DFT results

r²SCAN predicts that the point defect Co(Ge) in alpha-cristobalite germanium dioxide [No. 92] (1/8 substitution) has a net spin moment of the cell of 5 μB and a largest spin moment on one atom of 3.141 μB. PBEsol gives the neutral point defect V(Ba) in Ba2Lu2O5 [No. 46] (36-site supercell) (remark: doubtful) a net spin moment of the cell of 0.332 μB and a largest spin moment on one atom of 0.068 μB. r²SCAN predicts that the point defect Mo(Zn) in LiNbO3-type zinc metatitanate (1/8 substitution) has a net spin moment of the cell of 2 μB. LDA predicts that a neutral At vacancy in GeBrAt [P3m1] (27-atom cell) (remark: doubtful) has a net spin moment of the cell of 0.002 μB and a largest spin moment on one atom of 0.000 μB. r2SCAN+rVV10 predicts that the point defect Zr(Bi) in a sheet of Bi2Sb2S3Te3 (1/4 substitution) (remark: doubtful) has a net spin moment of the cell of 0.333 μB and a largest spin moment on one atom of 0.041 μB. HSE06 predicts that W substituting for Bi in Mg2YBiO6 [R3] (1 in 4) (remark: doubtful) has a net spin moment of the cell of 0.000 μB and a largest spin moment on one atom of 0.000 μB. r²SCAN predicts that the point defect Cr(V) in tetragonal scheelite bismuth vanadate (1/4 substitution) has a net spin moment of the cell of 1 μB and a largest spin moment on one atom of 0.816 μB. sX-LDA gives the neutral point defect Fe(Tl) in Tl2Fe3S4 [No. 12] (36-site supercell) a net spin moment of the cell of 51 μB and a largest spin moment on one atom of 3.821 μB. r²SCAN gives the point defect Si(Te) in MgTe (magnesium telluride) [No. 216] (1/16 substitution) a net spin moment of the cell of 2 μB. r2SCAN+D3(BJ) predicts that the point defect In(Cd) in PbCdI4 [No. 12] (1/6 substitution) (remark: doubtful) has a net spin moment of the cell of 0.500 μB and a largest spin moment on one atom of 0.177 μB. r²SCAN gives the neutral point defect Mn(Br) in K4MnBr6 [No. 167] (44-site supercell) a net spin moment of the cell of 24 μB and a largest spin moment on one atom of 4.616 μB. DSH predicts that the point defect Cl(S) (next to 3 Mg and 1 Zn) in MgZn2S3 [No. 186] (with 16.7% chlorine) (remark: doubtful: the k-mesh, or the interpolation on it, may be too coarse) has a net spin moment of the cell of 0.125 μB and a largest spin moment on one atom of 0.009 μB. r²SCAN gives the neutral point defect V(O) in ceria (CeO2) (48-site supercell) a net spin moment of the cell of 2 μB and a largest spin moment on one atom of 0.170 μB. TASK predicts that the point defect Rh(Mg) in spinel magnesium orthosilicate (1/8 substitution) has a net spin moment of the cell of 1 μB and a largest spin moment on one atom of 0.814 μB. r²SCAN predicts that Si substituting for P (site 2 of 2) in RbP2H3O6 [P-1] (1 in 4) has a net spin moment of the cell of 1 μB and a largest spin moment on one atom of 0.119 μB. LDA predicts that the neutral point defect Cr(Si) in CrSi2 (chromium disilicide) [No. 70] (36-site supercell) has a net spin moment of the cell of 2.054 μB and a largest spin moment on one atom of 1.868 μB. r²SCAN predicts that the point defect Ba(Ra) in Ra2YOsO6 [No. 225] (1/8 substitution) (remark: not the ground state) has a net spin moment of the cell of 12 μB and a largest spin moment on one atom of 1.608 μB. PBEsol+SOC predicts that the point defect Ge(B) (site 1 of 2) in β-zinc tetraborate (1/16 substitution) has a net spin moment of the cell of 1 μB, a largest spin moment on one atom of 0.352 μB and a largest orbital moment on one atom, in size of 0.000 μB. r²SCAN predicts that the neutral point defect V(Ir) in Cs2IrOCl5 [No. 63] (36-site supercell) has a net spin moment of the cell of 5 μB and a largest spin moment on one atom of 0.886 μB. r2SCAN+rVV10 predicts that the neutral point defect V(Mn) in MnAl5 [No. 189] (36-site supercell) (remark: doubtful: the moment doesn't fit the electron count, so bands are partly filled on this k-mesh) has a net spin moment of the cell of 4.349 μB and a largest spin moment on one atom of 2.679 μB. PBEsol predicts that the neutral point defect V(Cl) (6-fold site) in RbCuCl3 (rubidium copper trichloride) [No. 139] (40-site supercell) has a net spin moment of the cell of 1.004 μB and a largest spin moment on one atom of 0.311 μB. r2SCAN+D3(BJ)-ATM gives the neutral point defect V(K) in Cs3KCl4 [No. 65] (32-site supercell) a net spin moment of the cell of 1 μB and a largest spin moment on one atom of 0.106 μB. optB86b-vdW gives the point defect Bi(Se) (next to 3 Cd and 1 Zn) in Cd3Zn5S5Se3 [No. 6] (1/6 substitution) (remark: doubtful) a net spin moment of the cell of 0.095 μB and a largest spin moment on one atom of 0.028 μB. r²SCAN gives the point defect Cl(O) (6-fold site) in KNaGdTaO5 [No. 129] (1/20 substitution) a net spin moment of the cell of 29 μB and a largest spin moment on one atom of 6.755 μB. r²SCAN gives a neutral Pd vacancy (site 1 of 5) in CrPd14Te [P4/mmm] (32-atom cell) (remark: doubtful) a net spin moment of the cell of 4.278 μB. PBEsol gives the neutral point defect V(Rb) (next to 2 Br, 3 Cl and 1 H) in Rb4HCl2Br [No. 10] (32-site supercell) a net spin moment of the cell of 1 μB and a largest spin moment on one atom of 0.319 μB. PBEsol gives the point defect Ga(Ca) in scheelite-type calcium molybdate (1/4 substitution) a net spin moment of the cell of 1 μB. HSE06 gives a neutral Sb vacancy in U2SbN2 [I4/mmm] (25-atom cell) a net spin moment of the cell of 18 μB and a largest spin moment on one atom of 1.469 μB. r²SCAN predicts that Ge substituting for P in SrHfP2O8 [C2/m] (1 in 6) has a net spin moment of the cell of 1 μB and a largest spin moment on one atom of 0.740 μB. r²SCAN gives the point defect Pd(V) in scheelite-type yttrium orthovanadate [No. 88] (1/8 substitution) a net spin moment of the cell of 1 μB and a largest spin moment on one atom of 0.309 μB. rev-vdW-DF2 predicts that the point defect Sb(S) (site 4 of 5) in Cd2Zn5S5Se2 [No. 160] (1/15 substitution) (remark: doubtful: the moment doesn't fit the electron count, so bands are partly filled on this k-mesh) has a net spin moment of the cell of 0.749 μB and a largest spin moment on one atom of 0.169 μB. r²SCAN gives a neutral F vacancy in perovskite KVF3 [Pm-3m] (40-atom cell) (remark: not the ground state) a net spin moment of the cell of 25 μB and a largest spin moment on one atom of 2.477 μB.